Calculated properties

diamond cubic Si (space group Fd-3m), In on Si's site next to interstitial O, charge 0, spin 1/2, about Cs symmetry, nucleus: Si with 3 Si at 2.32 to 2.35 Å and 1 In at 2.53 Å, 3.79 Å from the atom with the most spin by DD-PBE0 on HSE06 geometries => Voronoi atomic spin population ρ 0.118 electrons